{"compound": "Ta₄CuTe₄Se₄", "space_group": "No. 216", "method": "PBEsol", "DOS within ~0.4 eV of EF [states/eV per atom]": 0.653}
{"compound": "wurtzite GaN", "space_group": "P63mc", "method": "HSE03", "computed largest gap near EF [eV]": 2.980, "computed ε(lowest unoccupied) − ε(highest occupied) [eV]": 2.980, "measured": "band gap = 3.4 eV (2H)"}
{"compound": "ordered In₀.₂₅Ga₀.₂₅Al₀.₅P", "space_group": "No. 25", "method": "SCAN0", "computed largest gap near EF [eV]": 3.027, "computed ε(lowest unoccupied) − ε(highest occupied) [eV]": 3.027}
{"compound": "WMo2Si6", "space_group": "Fmmm", "method": "LDA", "DOS within ~0.2 eV of EF [states/eV per atom]": 0.080}